formula  space group  system  theory  total spin population on the Ge atoms [electrons]  total spin population on the O atoms [electrons]
rutile GeO2  P42/mnm  vacancy of O next to a vacancy of O, charge +1, spin 1/2, about C2h symmetry  hybrid DFT (HSE06)  0.60  0.40